HSE06 hybrid DFT gives Mg2SiO4 in P-3m1 a calculated widest band gap in the vicinity of the Fermi level of 6.701 eV and a calculated occupied-unoccupied gap of 6.701 eV. When Mg2SiO4 (forsterite, Pnma) is measured, the band gap is 7.8 eV.

DD-r2SCANH gives La2NiZnO6 in C2/m a calculated widest band gap in the vicinity of the Fermi level of 2.020 eV and a calculated occupied-unoccupied gap of 2.020 eV.